First-principles data

Crystal & Symmetry & Method & Result & experiment \\
\hline
ordered Rb₁.₅K₀.₅MgH₄ & P-3m1, #164 & r2SCAN & effective mass of holes in the a–b plane 5.2 m₀; mh* (∥ c) 2.0 m₀ & - \\
NiC2O4 & P21/c & r2SCAN+U & hole effective mass at 2 degrees from the crystallographic a direction 3.2 m₀; mh* (2° from c*) 8.7 m₀; hole effective mass along the b axis 9.0 m₀ & - \\
Ba₂SrNpS₆ & P2₁/c, #14 & r2SCAN+rVV10 & hole effective mass along the b axis 3.2 m₀; hole effective mass at 11° from the normal to the bc plane 10 m₀; mh* (11° from c) 23 m₀ & - \\
Be₂(BO₃)Cl & R-3c, #167 & r2SCAN & effective mass of holes in the a–b plane 4.0 m₀; mh* (∥ c) 2.4 m₀ & - \\
carborundum (SiC) & P4₂/mnm, #136 & r2SCAN & effective mass of holes in the a–b plane 0.47 m₀; mh* (∥ c) 1.8 m₀ & SiC (4H, P63mc): hole mass 1.75 m_e (along c); SiC (6H, P63mc): hole mass 0.66 m_e (in the basal plane) \\
C₁₂H₂₃PSe & P-1, #2 & r2SCAN+rVV10 & hole effective mass at 14 degrees from the crystallographic a direction 13 m₀; mh* (18° from c) 29 m₀ & - \\
LiMnAlO4 & Imma & r2SCAN+U & hole effective mass along the b axis 1.4 m₀ & - \\
KRhTeO₆ & P312, #149 & r2SCAN & effective mass of holes in the a–b plane 5.2 m₀; mh* (∥ c) 11 m₀ & - \\
Na₂MnS₃ & C2/m, #12 & r2SCAN & hole effective mass along [100] 0.88 m₀; hole effective mass along the b axis 0.98 m₀; out-of-plane hole effective mass (⊥ ab) 7.8 m₀ & - \\
Ba₂LaTaO₆ & P2₁/c, #14 & r2SCAN & mh* (10° from c*) 2.6 m₀; hole effective mass at 10 degrees from the crystallographic a direction 2.8 m₀; hole effective mass along the b axis 5.1 m₀ & - \\
CoNb2O6 & C2/m & r2SCAN+U & hole effective mass along the b axis 9.2 m₀; hole effective mass along [100] 23 m₀ & - \\
CaFeF₄ & C2/c, #15 & r2SCAN+U & mh* (2° from c) 17 m₀ & - \\
RbTlMgF₆ & Imma, #74 & r2SCAN & hole effective mass along [100] 1.7 m₀; hole effective mass along the b axis 8.0 m₀ & - \\
Li₆Zn₃(BO₃)₄ & P-1, #2 & r2SCAN & hole effective mass at 23° from the normal to the bc plane 2.0 m₀; mh* (14° from c) 5.8 m₀ & - \\
BaPbF6 & R-3m & r2SCAN & effective mass of holes in the a–b plane 2.4 m₀; mh* (∥ c) 16 m₀ & - \\
sodium yttrium oxide (NaYO₂) & C2/c, #15 & r2SCAN & hole effective mass along the b axis 3.5 m₀; mh* (13° from c) 4.2 m₀; hole effective mass at 13° from the normal to the bc plane 6.0 m₀ & - \\
Ba₃YRu₂O₉ & P6₃/mmc, #194 & r2SCAN & effective mass of holes in the a–b plane 3.1 m₀ & - \\
PrHBrCl & R3m, #160 & r2SCAN+rVV10 & effective mass of holes in the a–b plane 1.8 m₀; mh* (∥ c) 1.6 m₀ & - \\
SrRuIrO6 & P312 & r2SCAN & effective mass of holes in the a–b plane 19 m₀; mh* (∥ c) 29 m₀ & - \\
Sr2AgF6 & P-1 & r2SCAN & m*h (6° off [101]) 3.8 m₀; m*h (6° off [110]) 10 m₀; m*h (18° off [1−1−1]) 33 m₀ & - \\
C₁₄H₁₃NO₂ & P-1, #2 & r2SCAN+rVV10 & hole effective mass along [011] 2.2 m₀; m*h (16° off [110]) 16 m₀ & - \\
CsPu₂Cl₅ & Immm, #71 & r2SCAN+rVV10 & hole effective mass along [100] 4.3 m₀; mh* (∥ c) 15 m₀; hole effective mass along the b axis 41 m₀ & - \\
Ba6Y2Ti4O17 & P63/mmc & r2SCAN & effective mass of holes in the a–b plane 1.8 m₀ & - \\
CaV5O7 & P21/c & r2SCAN+U & hole effective mass along [101] 1.6 m₀; hole effective mass along the b axis 18 m₀ & - \\
potassium pentafluoroantimonate (K₂SbF₅) & Cmcm, #63 & r2SCAN & mh* (∥ c) 5.4 m₀; hole effective mass along the b axis 11 m₀; hole effective mass along [100] 23 m₀ & - \\
KAc₂NpO₆(O₂) & P2/m, #10 & r2SCAN & m*h (3° off [101]) 3.4 m₀; m*h (18° off [10−1]) 19 m₀ & - \\
Na₃NdTb₂S₆ & C2/m, #12 & r2SCAN & mh* (3° from c*) 1.4 m₀; hole mass mh (⊥ to that direction) 1.2 m₀ & - \\
MnGa2Br2Cl6 & C2/m & r2SCAN+U+rVV10 & mh* (17° from c) 5.2 m₀; hole effective mass at 17° from the normal to the bc plane 6.0 m₀; hole effective mass along the b axis 16 m₀ & - \\
BaGe2O5 & Cmce & r2SCAN & hole effective mass along [100] 0.98 m₀; hole effective mass along the b axis 8.9 m₀; mh* (∥ c) 28 m₀ & - \\
AgTeO3 & P21/c & r2SCAN & hole effective mass at 19° from the normal to the bc plane 4.8 m₀; mh* (19° from c) 5.6 m₀; hole effective mass along the b axis 6.1 m₀ & - \\
BiMg₂AlO₆ & R3, #146 & r2SCAN & effective mass of holes in the a–b plane 4.6 m₀; mh* (∥ c) 3.4 m₀ & - \\
RbLi₂TeI & I4mm, #107 & r2SCAN+rVV10 & effective mass of holes in the a–b plane 0.84 m₀; mh* (∥ c) 32 m₀ & - \\